Simulation summary

Crystal	Space group	Method	Remark	Formation enthalpy [eV atom⁻¹]
Ba<sub>4</sub>CoCuAg<sub>2</sub>N<sub>2</sub>	I4/mmm, #139	DFT-LDA	doubtful: it includes the strain energy of another functional's geometry	-0.42
ordered Sn<sub>0.8</sub>Ge<sub>0.2</sub>Se	R-3m, #166	GGA-PBEsol	-	-0.40
ordered Mg<sub>0.2</sub>Zn<sub>0.8</sub>O	I4/m, #87	DFT-LDA	doubtful: it includes the strain energy of another functional's geometry	-1.80
K3Ag2AuF6	C2/m	WC	doubtful: it includes the strain energy of another functional's geometry	-1.72
Zr<sub>2</sub>Ru	P-3m1, #164	TPSS	doubtful: it includes the strain energy of another functional's geometry	-0.30
ordered Hf<sub>0.25</sub>Zr<sub>0.75</sub>C	Pm-3m, #221	PET-OMAD-S (machine-learned potential)	-	-0.95
CsIrTe<sub>2</sub>	R-3m, #166	RPA@r2SCAN	-	-0.61
HfTi<sub>4</sub>ZrN<sub>6</sub>	P4/mmm, #123	GGA-PBEsol	-	-1.87
Ca<sub>3</sub>Mg	P-6m2, #187	GGA-PBEsol	-	0.04
As2Ga2STe5	R3m, No. 160	DFT-LDA	doubtful: it includes the strain energy of another functional's geometry	-0.12
YAu<sub>4</sub>In	Cmmm, #65	GGA-PBEsol	-	-0.54
Sr<sub>4</sub>PbTe<sub>3</sub>Se<sub>2</sub>	Cm, #8	r2SCAN meta-GGA	-	-1.84
Ga<sub>6</sub>N<sub>2</sub>Sb<sub>3</sub>As	P1, #1	r2SCAN meta-GGA	-	-0.13
W3Ti	Pm-3n	r2SCAN meta-GGA	-	0.10
Al<sub>5</sub>P<sub>2</sub>AsBi<sub>2</sub>	C2, #5	DFT-LDA	-	-0.31
TiPtAuAg	I-4m2, #119	PET-MAD-S 1.6 (machine-learned potential)	-	-0.42
ordered PdSe<sub>0.75</sub>S<sub>1.25</sub>	P3m1, #156	mBEEF	doubtful: it includes the strain energy of another functional's geometry	-0.19
SrCo<sub>2</sub>O<sub>3</sub>	Cmmm, #65	GGA-PBEsol	-	-1.45
ordered In<sub>0.4</sub>Ga<sub>0.4</sub>Al<sub>0.2</sub>As	R3m, #160	DFT-LDA	-	-0.29
Mg2CdSe3	Cmc21	PBEsol+D3(BJ)	doubtful: it includes the strain energy of another functional's geometry	-0.93
HfPtZn<sub>2</sub>	Fm-3m, #225	HSE06 hybrid DFT	-	-0.53
Ga7P2Bi4Sb	R3m	SG4	doubtful: it includes the strain energy of another functional's geometry	0.03
ordered Zn<sub>0.25</sub>Cd<sub>0.5</sub>Hg<sub>0.25</sub>S<sub>0.75</sub>Se<sub>0.25</sub>	Pm, #6	AM05	-	-0.49
MgTiPdIn	P4mm, #99	GGA-PBEsol	-	-0.40